Calculations on formation of cyclo[CCHCH(O)CH$_{2}$CH$_{2}$CH]* and H* from cyclo[CH(O)CH$_{2}$CH$_{2}$CHCHCH]* on the Ru(0001) facet with r²SCAN+rVV10//rev-vdW-DF2 (remark: not checked against measurements) yield a reaction energy (each species adsorbed separately) of 0.04 eV.